DFT results

[r²SCAN+U] Bi1 Mn1 O4 Pb1 (Pc, no. 7): atomic volume = 16 Å3/atom
[r²SCAN+D4] Ga1 Ge1 Se1 (P-3m1, no. 164): energy relative to competing phases = 9 meV/atom
[HSE] Hf1 O6 P2 (P21, no. 4): computed lowest direct bandgap = 6.58 eV, computed band gap in the presence of spin-orbit coupling = 6.44 eV
[r²SCAN] Ba2 Ca1 O3 (P-3m1, no. 164): G = 42 GPa, Young's modulus E = 108 GPa
[Boltzmann equation in PET-OMat, on a structure that the potential relaxed and DFT didn't] Cu4 O8 Sr3 (P21/c, no. 14), temperature: 300 (remark: without scattering by spins): average lattice thermal conductivity at 300 K from the Boltzmann transport equation with a machine-learned potential = 2.57 W/(m K), BTE-calculated κ_latt in the direction of easiest heat flow at 300 K (ML interatomic potential) = 3.92 W/(m K), lowest directional lattice thermal conductivity at 300 K from the Boltzmann transport equation with a machine-learning interatomic potential = 1.48 W/(m K), κ_L,max/κ_L,min at 300 K (MLIP, BTE) = 2.65, isotopically pure mean κ_L at 300 K (MLIP, BTE) = 2.58 W/(m K), phonon thermal conductivity along a at 300 K from the BTE with MLIP force constants = 2.79 W/(m K)
[r²SCAN+U] Tl2Ni2O7 (Fd-3m), temperature: 900, doping: 19: electron Fermi-surface complexity factor (carrier density 10¹⁹ cm⁻³, T = 900 K) = 1.7, n-type PF_best/PF_worst at 900 K and the optimal doping for the best axis = 1.0, p-type complexity factor N_v*K* at 900 K and p = 10¹⁹ cm⁻³ = 1.1, thermoelectric power factor (PF) anisotropy ratio, best/worst axis, with hole doping optimised for the best axis (T = 900 K) = 1.0
[r²SCAN] MgCu2-type YNi2: G = 51 GPa, Young's modulus E = 135 GPa
[r²SCAN+rVV10] B3 Cs1 Se5 (P21, no. 4): density = 3.97 g/cm^3, crystal binding energy relative to isolated atoms = 4.13 eV per atom
[r²SCAN] La2 Ni1 Os3 (R-3m, no. 166): net magnetic moment μ = 0.0 Bohr magnetons per atom
[a thermal average over PBEsol's bands (fitted to HSE06's)] ordered In0.5Ga1.5O3 (R3, no. 146), carriers: electrons: electron conductivity effective mass (HSE06) = 0.247 m₀
[r²SCAN] Fe1 Ni2 O4 (Cmmm, no. 65): net magnetic moment μ = 0.0 Bohr magnetons per atom
[G0W0 with spin-orbit coupling] I8 Li7 (C2, no. 5): computed band gap = 3.9 eV
[G0W0@r²SCAN] Zn4 Zr5 (I4/mmm, no. 139), start: r²SCAN: G0W0 quasiparticle weight at the Fermi level (r2SCAN starting point) = 0.69, quasiparticle band narrowing at the Fermi energy (G₀W₀ on top of r²SCAN) = 3 %, G0W0 occupied bandwidth (r2SCAN starting point) = 8.00 eV
[HSE] Ba1 Ca1 In1 Te4 Y1 (P2/m, no. 10): computed band gap = 1.3 eV
[r²SCAN+rVV10] In2 P4 Sn1 Zn1 (I-4, no. 82): net magnetic moment μ = 0.0 Bohr magnetons per atom
[Boltzmann equation in PET-OMat, on a structure that the potential relaxed and DFT didn't] O9 V4 (P-6c2, no. 188), temperature: 300: average lattice thermal conductivity at 300 K from the Boltzmann transport equation with a machine-learned potential = 1.42 W/(m K), BTE-calculated κ_latt in the direction of easiest heat flow at 300 K (ML interatomic potential) = 2.20 W/(m K), lowest directional lattice thermal conductivity at 300 K from the Boltzmann transport equation with a machine-learning interatomic potential = 1.04 W/(m K), κ_L,max/κ_L,min at 300 K (MLIP, BTE) = 2.11, isotopically pure mean κ_L at 300 K (MLIP, BTE) = 1.43 W/(m K), mean ratio of phonon linewidth to phonon frequency at 300 K from the Boltzmann equation with MLIP force constants = 5.52 %
[r²SCAN] Ba9Pb16Zr6Ti2O25Se2S14 (Fmm2): atomic volume = 20 Å3/atom
[G0W0@r²SCAN] grossular (Ca3Al2Si3O12): computed min. direct gap (G0W0, incl. SOC) = 8.56 eV, computed G0W0+SOC direct–fundamental gap difference = 0.00 eV
[r²SCAN] Ni4 Pt1 (I4/m, no. 87): computed band gap = 0.0 eV
[HSE] tetragonal ZrOS (P4/nmm, no. 129): computed band gap = 1.6 eV
[HSE06 with independent particles] ScNbO4 (P21/c), wavelength: 193: α_HSE06(193 nm) = 84.19 per μm, electronic contribution to the relative permittivity from HSE06 bands at the independent-particle level = 4.57, Abbe value based on the HSE06 electronic structure = 25.3
[vdW-DF-cx] Lu1 Se2 (P4/nmm, no. 129): density = 8.60 g/cm^3, energy relative to competing phases = 17 meV/atom, DOS at the Fermi level = 0.14 per eV per atom
[r²SCAN] Al1 O5 Zn4 (I-4, no. 82): ΔR between polarizations at 633 nm = 2 points, average interband ε_2 from 800 to 2500 nm = 0.4, ⟨σ_abs⟩/V over the 700–1350 nm band for a small sphere in H₂O = 51.0 μm² per μm³, ⟨σ_abs⟩/V over the 400–700 nm band for a small sphere in H₂O = 2.4 μm² per μm³
[r²SCAN] Fe2 Ge1 S4 (P-42m, no. 111), (311)-oriented surface: specific surface energy = 0.6 J/m2